According to r2SCAN+rVV10, (0001)-oriented wurtzite AlN between short-circuited titanium-terminated TiN(111) electrodes (8 cation planes thick, rock-salt TiN strained to fit the film, abrupt single-domain model, with 2/3 N added for each outermost cation at its top interface, polarized toward the top interface, at the interface that the polarization points away from) (remark: not checked against measurements) has an areal density of N(film)–Ti(electrode) contacts of 12.0 per nm², a shortest distance from a film nitrogen atom to an electrode titanium atom of 2.03 Å, an average length of interfacial contacts between N atoms of the film and Ti atoms of the electrode of 2.03 Å, an areal density of Al(film)–Ti(electrode) contacts of 36.0 per nm², a shortest distance from a film aluminum atom to an electrode titanium atom of 3.16 Å and an average length of interfacial contacts between Al atoms of the film and Ti atoms of the electrode of 3.17 Å.